According to hybrid DFT (HSE06), cubic cobalt(II) oxide (Fm-3m) has a magnetization M of 0.00 Bohr magnetons per atom.
According to DFT (r2SCAN), SrNiAl2Si (I4mm) has a magnetization M of 0.00 Bohr magnetons per atom.
At the r2SCAN+rVV10 level, rhombohedral Ca3AsP (R-3) shows a magnetization M of 0.00 Bohr magnetons per atom.
According to r2SCAN+D4, orthorhombic Zn3Te2I2 (Pmc21) has a magnetization M of 0.00 Bohr magnetons per atom.
According to r2SCAN+rVV10, trigonal CaMg5Sb4 (P-3m1) has a magnetization M of 0.00 Bohr magnetons per atom.
According to hybrid DFT (HSE06), orthorhombic MoTc3Al2B4 (Amm2) has a magnetization M of 0.03 Bohr magnetons per atom.
At the r2SCAN+rVV10 level, rhombohedral potassium calcium iodide (KCaI3) (R3c) shows a magnetization M of 0.00 Bohr magnetons per atom.
At the r2SCAN+D4 level, copper(I) bromide-IV (P4/nmm) shows a magnetization M of 0.00 Bohr magnetons per atom.
According to DFT (r2SCAN), Eu2Os3B5 (C2) has a magnetization M of 0.00 Bohr magnetons per atom.
According to DFT (r2SCAN), orthorhombic TaO(AsO4) (Pnma) has a magnetization M of 0.00 Bohr magnetons per atom.
At the DFT (r2SCAN) level, tetragonal Ti4CoGa5 (P4/mmm) shows a magnetization M of 0.00 Bohr magnetons per atom.
According to r2SCAN+rVV10, tetragonal Li2GeN2 (I-42d) has a magnetization M of 0.00 Bohr magnetons per atom.
At the DFT (r2SCAN) level, rhombohedral KIrSnH6 (R3m) shows a magnetization M of 0.00 Bohr magnetons per atom.
At the DFT (r2SCAN) level, orthorhombic HfNbSb (Pnma) shows a magnetization M of 0.00 Bohr magnetons per atom.
According to DFT (r2SCAN), monoclinic InTa(PO4)2 (C2/c) has a magnetization M of 0.00 Bohr magnetons per atom.
According to r2SCAN+rVV10, orthorhombic LaLuAg2Te4 (Cmm2) has a magnetization M of 0.00 Bohr magnetons per atom.
According to DFT (r2SCAN), Ba4PtS3 (P4/mmm) has a magnetization M of 0.00 Bohr magnetons per atom.
At the r2SCAN+rVV10 level, orthorhombic CaSbIO7 (Imma) shows a magnetization M of 0.00 Bohr magnetons per atom.
At the r2SCAN+rVV10 level, trigonal PbBiTe (P-3m1) shows a magnetization M of 0.00 Bohr magnetons per atom.
At the hybrid DFT (HSE06) level, monoclinic CsBiO2 (C2/c) shows a magnetization M of 0.00 Bohr magnetons per atom.
At the DFT (r2SCAN) level, orthorhombic SrSnGeSe3S (Ama2) shows a magnetization M of 0.00 Bohr magnetons per atom.
According to DFT (r2SCAN), cubic Y2RuSn (Fm-3m) has a magnetization M of 0.00 Bohr magnetons per atom.
At the DFT (r2SCAN) level, tetragonal LaMg2Si2 (P4/mmm) shows a magnetization M of 0.00 Bohr magnetons per atom.
According to r2SCAN+rVV10, trigonal PbZnTe2 (P3m1) has a magnetization M of 0.00 Bohr magnetons per atom.
At the DFT (r2SCAN) level, tetragonal Sc2RuHg (P4/mmm) shows a magnetization M of 0.00 Bohr magnetons per atom.
According to DFT (r2SCAN), ε-zirconium dihydride (I4/mmm) has a magnetization M of 0.00 Bohr magnetons per atom.
At the HSE06+D3 level, LaBi2Te3I3 (P31m) shows a magnetization M of 0.00 Bohr magnetons per atom.
At the r2SCAN+rVV10 level, orthorhombic CsSn2Cl5 (Ima2) shows a magnetization M of 0.00 Bohr magnetons per atom.
According to HSE06+D3, trigonal CuScTe2 (P3m1) has a magnetization M of 0.00 Bohr magnetons per atom.
According to r2SCAN+rVV10, TlBiS2 (Fd-3m) has a magnetization M of 0.00 Bohr magnetons per atom.
According to r2SCAN+rVV10, monoclinic Ge7Sb2Se10 (Cm) has a magnetization M of 0.00 Bohr magnetons per atom.
According to r2SCAN+rVV10, rhombohedral BiMnCrTe4 (R3m) has a magnetization M of 1.14 Bohr magnetons per atom.